DFT results

With HSE06, we obtain for an Ag atom occupying a Cu lattice site (Ag_Cu) in CuHf4Rh (P4/mmm, no. 123) (1 in 4) an electronic density of states near the Fermi level (within about 0.4 eV) of 0.465 states/eV per atom.

With RS-DDH, we obtain for a Pd atom occupying a Cu lattice site (Pd_Cu) in 2H-AlCuO2 (1 in 8) (remark: doubtful) a calculated largest spacing between adjacent energy levels near the Fermi level of 1.156 eV.

With LDA, we obtain for half-Heusler GePtTi (F-43m, no. 216) a bulk modulus K of 178 GPa.

Calculations on AlGaIr2Zr2 (Amm2, no. 38) with r²SCAN yield a calculated band gap Eg of 0.0 eV.

Calculations on AlPt2 (I4/mmm, no. 139) with HSE06 yield an electronic density of states near the Fermi level (within about 0.4 eV) of 0.299 states/eV per atom.

With PBEsol, we obtain for the (010) surface of Ca2Rh2Sb (C2/c) (11.3 Å film) a surface energy per unit area of 1.2 J m-2.

With HSE06, we obtain for the (110) surface of Cs2ScAgF6 (Fm-3m) (9.5 Å film) a calculated band gap Eg of 4.6 eV.

Calculations on FeCo6Pd2 (C2/m) with r²SCAN yield an electronic density of states near the Fermi level (within about 0.4 eV) of 0.780 states/eV per atom, a DOS spin polarization near EF of -66.76 % and a maximum local spin moment of 3.070 Bohr magnetons.

Calculations on AgLaY4 (P4/mmm, no. 123) with PBEsol yield a ΔEf of -0.1 eV/atom.

With r²SCAN+D3(BJ)-ATM, we obtain for Lu substituting for V in scheelite-type ScVO4 (I41/a) (1 in 8) a net μ_spin per cell of 2 Bohr magnetons and a maximum local spin moment of 0.308 Bohr magnetons.

With TPSS, we obtain for a neutral Al-on-Ga antisite in RuGa2Al6 (P31m) (27-atom cell) an electronic density of states near the Fermi level (within about 0.4 eV) of 0.292 states/eV per atom.

Calculations on a Te atom occupying a Br lattice site (Te_Br) (3-fold site) in Ba4Br5Sb (C2/m, no. 12) (1 in 15) with HSE06 yield a calculated largest spacing between adjacent energy levels near the Fermi level of 2.065 eV and a calculated energy gap between occupied and unoccupied states of 0.000 eV.